metathesis reaction RhCl(CO)2 + SiH(CH3)3 → RhH(CO)2 + SiCl(CH3)3 in the gas phase / ωB97X-D3(BJ) / Rh-Cl distance (reacting bond in the first reactant): 2.24 Å / Rh-Cl Mayer bond order (reacting bond in the first reactant): 0.84 / Hirshfeld charge on the Rh in the first reactant: 0.27 e / Si-H distance (reacting bond in the second reactant): 1.49 Å / Si-H Mayer bond order (reacting bond in the second reactant): 0.94 / Hirshfeld charge on the Si in the second reactant: 0.36 e
the gas-phase ligand exchange MoO2I2 + SiH(CH3)3 → MoH(O)2I + SiI(CH3)3 / ωB97M-V//ωB97X-D3(BJ) / Eckart tunneling factor at the highest transition state (100 °C): 1 / Eckart tunneling factor at the highest transition state (200 °C): 1 / Eckart tunneling factor at the highest transition state (300 °C): 1 / Eckart tunneling factor at the highest transition state (400 °C): 1
reaction Ni(acac)* → Ni* + acac* on Al/Ni-terminated NiAl(110), acac: acetylacetonate / optB88-vdW//rev-vdW-DF2 (remark: the same calculation in rev-vdW-DF2 missed its lab check) / activation barrier from the adsorbed reactant: 0.60 eV
the reaction Cl2* → 2 Cl* on Si-terminated C49-TiSi2(021) (axes a < c < b) / optB88-vdW//rev-vdW-DF2 (remark: the same calculation in rev-vdW-DF2 missed its lab check; no saddle, as the path falls straight to the products; a reactant or product has no intact minimum) / energy of the proposed path's top relative to the gas-phase reactant: -0.93 eV
formation of cyclo[C(CHCH)CHCHCHCHCH]* and H* from cyclo[C(CHCH2)CHCHCHCHCH]* on the Ru(10-15) facet / optB88-vdW//rev-vdW-DF2 (remark: not checked against measurements) / reaction energy (each species adsorbed separately): 0.00 eV
bare a-InGaZnO4, surface Zn atom (bonded to 3 O, and to Cl of the adsorbate; 1.7 Å below the adsorbate-free surface's top heavy atom) beside intact adsorbed HfCl4, adsorbate coverage of 0.86 per nm² / r2SCAN+rVV10 (remark: one small patch, and a learned potential made the glass) / shortest bond length Zn-O: 1.92 Å / longest bond length Zn-O: 2.00 Å / bond length Zn-Cl (to the adsorbate): 2.30 Å
Mo_Se in free-standing monolayer 2H-MoSe2 / dielectric-dependent range-separated hybrid r2SCAN / most stable charge with Fermi level in mid gap: 0.00 e / highest stable charge: 1 e / lowest stable charge: -1 e
La4As3 (I-43d), r2SCAN structure / r2SCAN with spin–orbit coupling (remark: without dispersion, so weakly bound layers or chains may lie too far apart) / ballistic conductance per area (across the (001) plane): 0.328 ×10¹⁵ S/m² / ballistic conductance per area (across the (110) plane): 0.319 ×10¹⁵ S/m² / ballistic conductance per area (across the (111) plane): 0.321 ×10¹⁵ S/m²
amorphous InGaZnO_x (In/Ga/Zn molar ratio 4/2/3), O atom (bonded to 2 In, 1 Ga and 1 Zn; 3.61 Å from the defect) at interstitial H (charge +1; as a hydroxyl; nearest metals Zn at 2.4 Å, In at 2.4 Å, In at 2.7 Å, In at 2.8 Å and In at 3.0 Å) / HSE06 on r2SCAN geometries (remark: such values missed their lab check; a learned potential made the glass) / quadrupole coupling C_Q of ¹⁷O: 2.62 MHz
wz-GaN with a cation-site La concentration of 8.33%, (0001) film, -2% biaxial strain, one Ga44La4N48 SQS / GGA-PBEsol (remark: not checked against measurements) / static permittivity perpendicular to c (at fixed strain): 11.32 / static permittivity along c (at fixed strain): 12.94
wurtzite GaN with B on 8.33% of the cation sites, (0001) film at 0% biaxial strain, one quasi-random Ga44B4N48 cell / GGA-PBEsol (remark: not checked against measurements) / static permittivity perpendicular to c (at fixed strain): 10.24 / static permittivity along c (at fixed strain): 11.44
gaseous Ru(PhEt)(chd)⁻, doublet, anion of: (1,3-cyclohexadiene)(ethylbenzene)ruthenium / ωB97X-D3(BJ) (remark: the ion is at best metastable) / zero-point energy: 7.638 eV